First-principles data

compound; space group; case; method; remark; result
c-BN; -; Cu on B's site, net spin 2 μB at charge 0 and 1 μB at charge -1, in a metastable form at charge 0; HSE06 + one-dimensional multiphonon theory; "the carrier changes its orbital on the way; from an extrapolated curve; other routes probably dominate; such values missed their lab check badly, and real capture can be far faster"; "direct multiphonon capture cross-section at 300 K (hole capture at charge -1) 1.7e-19 cm²; direct multiphonon capture cross-section at 150 K (hole capture at charge -1) 2.3e-19 cm²; direct multiphonon capture cross-section at 450 K (hole capture at charge -1) 2.1e-19 cm²; direct multiphonon capture coefficient at 300 K (hole capture at charge -1) 2e-12 cm³/s; activation energy of the capture cross-section near 300 K (hole capture at charge -1) 0.00 eV"
cubic In2O3; -; point defect Pd_In, 6-coordinate In site, mean In–O bond length 2.18 Å, spin-only moments 0 μB (charge +1) and 1 μB (charge 0); DD-r²SCAN + one-dimensional multiphonon theory with HSE06 coupling; "the host also self-traps holes; such values missed their lab check badly, and real capture can be far faster"; direct multiphonon capture cross-section at 300 K (hole capture at charge 0) 4.3e-20 cm²
monoclinic ZrO2; #14; point defect O_i, total spin moment of 1 μB in the -1 charge state and 0 μB in the -2 charge state; DD-r²SCAN + one-dimensional multiphonon theory with HSE06 coupling; "one charge is never the lowest (negative U); such values missed their lab check badly, and real capture can be far faster"; direct multiphonon capture cross-section at 300 K (electron capture at charge -1) 1.5e-20 cm²
zinc-blende GaAs; F-43m; Pd on Ga's site, net spin 2 μB at charge -1 and 1 μB at charge -2; DD-r²SCAN + one-dimensional multiphonon theory with HSE06 coupling; "the spin is unsure; from an extrapolated curve; such values missed their lab check badly, and real capture can be far faster"; direct multiphonon capture cross-section at 300 K (electron capture at charge -1) 6.2e-17 cm²